DFT results

With HSE06, we obtain for MgCu5Sn (No. 123) a calculated energy band gap of 0.00 eV. Calculations on CsAsH (No. 12) with r2SCAN yield a K_0 of 11 GPa. With SevenNet-0 (machine-learned potential), we obtain for MnRhNiGa (Pmmm) a Hill shear modulus of 38.60 GPa, a VRH Young's modulus of 106.0 GPa, a Poisson's ratio (Voigt–Reuss–Hill average) of 0.373, a longitudinal wave speed c_L in a polycrystal of 4.629 km s⁻¹, a polycrystalline shear wave velocity of 2.083 km s⁻¹ and a Debye temperature Θ_D from the average sound velocity of 294.8 K. With r2SCAN+rVV10, we obtain for Pb3CdSe4 (No. 38) (under 1 GPa pressure) a median ħω of optical transitions of 3.076 eV. With HSE06, we obtain for Cu2CdHfSe2Te2 (Fmm2) a calculated energy band gap of 1.57 eV. Calculations on Cs2NaYbI6 (No. 225) with HSE06 yield a volume of 45.9 A^3/atom. With HSE06, we obtain for RbGdSeS (No. 10) a net magnetization of 1.75 μ_B/atom. With LDA, we obtain for Cs4RbKSb2 (No. 187) (remark: doubtful: the gap is so narrow that the bands may be inverted) a hole effective mass (harmonic mean over directions) of 1.067 m0. Calculations on NiTeMoO6 (No. 18) with GW (G0W0@r2SCAN) (remark: not the ground state) yield a calculated energy band gap of 3.90 eV. Calculations on Na2AuCoO4 (No. 6) (under 6 GPa pressure) with PBEsol yield a volume of 12.2 A^3/atom. Calculations on Nb2CSe2 (No. 166) with PET-MAD-S 1.6 (machine-learned potential) (remark: doubtful: it includes the strain energy of another functional's geometry) yield a formation enthalpy of -0.92 eV atom⁻¹. Calculations on NaCuMnTeSe (No. 156) with PET-OMat-S (machine-learned potential) yield a volume of 23.6 A^3/atom. Calculations on Sc2Bi2TeSe (No. 99) with PBEsol yield a formation enthalpy of -0.83 eV atom⁻¹. With PBEsol, we obtain for Zr3Ge (Pm-3n) a mean density of states in a window of roughly ±0.2 eV centred on E_F of 1.320 states/eV per atom, a Hill shear modulus of 45.09 GPa, a VRH Young's modulus of 119.6 GPa, an elastic stiffness c11 of 206.0 GPa, an elastic stiffness c12 of 68.91 GPa and an elastic stiffness c44 of 33.85 GPa. With r2SCAN, we obtain for LiCoC4O4 (No. 215) a volume of 17.2 A^3/atom. With HSE06+D3(BJ), we obtain for C5H6IN3O2 (No. 19) (under 0.5 GPa pressure) (remark: doubtful) a hole effective mass (harmonic mean over directions) of 6.686 m0.